First-principles data

A neutral Ta vacancy (site 4 of 5) in Ta7Mo [Pmmm] (32-atom cell, Mo-rich) was studied in PBEsol, where its defect formation energy equals 3.63 eV.
A neutral arsenic monovacancy (site 1 of 2) in tetragonal YScAs2O8 [I-4m2, tetragonal] (36-atom cell, chemical potentials of the pure elements) was studied in PBEsol, where its defect formation energy equals 12.79 eV.
Within r2SCAN, a neutral Zn vacancy (site 2 of 2) in MgSnZn2O4 [Cm] (32-atom cell, from the pure elements) is found to have a defect formation energy of 0.61 eV.
Within r2SCAN, a neutral sulfur monovacancy (site 4 of 4) in trigonal HgZn7S4Te4 [P3m1, trigonal] (48-atom cell, chemical potentials of the pure elements) is found to have a defect formation energy of 3.94 eV.
A neutral copper monovacancy (site 4 of 6) in monoclinic Cu11Ga3 [Pm, monoclinic] (Ga-rich limit, 28-atom supercell) was studied in r2SCAN, where its defect formation energy equals 0.67 eV.
A neutral ruthenium antisite on the platinum site in monoclinic La8RuIrPt2 [P2/m, monoclinic] (24-atom cell, chemical potentials of the pure elements) was studied in PBEsol, where its defect formation energy equals 1.45 eV.
A neutral nickel monovacancy in tetragonal Rh5Ni2 [I4/mmm, tetragonal] (Rh-rich limit, 35-atom supercell) was studied in r2SCAN, where its defect formation energy equals 1.69 eV.
A neutral In vacancy (site 2 of 2) in ScIn2N3 [P3m1] (24-atom cell, from the pure elements) was studied in TM (remark: doubtful: it includes the strain energy of another functional's geometry), where its defect formation energy equals 6.06 eV.
Within MS0, a neutral boron monovacancy (5-fold site) in orthorhombic CsB3H8 [Cmcm, orthorhombic] (72-atom cell, chemical potentials of the pure elements) (remark: doubtful: it includes the strain energy of another functional's geometry) is found to have a defect formation energy of 2.46 eV.
A neutral Pb vacancy (site 1 of 2) in Pb2HfTiO6 [Cm] (30-atom cell, from the pure elements) was studied in PBEsol, where its defect formation energy equals 4.52 eV.
A neutral indium antisite on the antimony site in tetragonal In4PAsSb2 [P-4m2, tetragonal] (32-atom cell, chemical potentials of the pure elements) was studied in r2SCAN (remark: doubtful), where its defect formation energy equals 1.46 eV.
Within r2SCAN+rVV10, a neutral Pt-on-Co antisite in Co2PtNi [I4/mmm] (36-atom cell, from the pure elements) (remark: doubtful: it includes the strain energy of another functional's geometry) is found to have a defect formation energy of 0.02 eV.
Within HSE06, a neutral Ag vacancy (site 1 of 4) in Ag2Al [Cm] (36-atom cell, Al-rich) (remark: doubtful: it includes the strain energy of another functional's geometry) is found to have a defect formation energy of 0.73 eV.
Within PBEsol, the neutral argon interstitial in tetragonal Mg2Pt6B [P4/mmm, tetragonal] (36-atom cell, chemical potentials of the pure elements) is found to have a defect formation energy of 6.23 eV.
A neutral aluminum monovacancy (12-fold site) in orthorhombic RhCu2Al4 [Cmmm, orthorhombic] (42-atom cell, chemical potentials of the pure elements) was studied in r2SCAN (remark: doubtful), where its defect formation energy equals 1.97 eV.
A neutral tin antisite on the indium site (site 1 of 4) in tetragonal In9Sn2Bi [P4/mmm, tetragonal] (24-atom cell, chemical potentials of the pure elements) was studied in PET-OMat-S (machine-learned potential) (remark: doubtful: it relaxed to a cell whose proportions differ from the given one's by over 8%), where its defect formation energy equals 0.00 eV.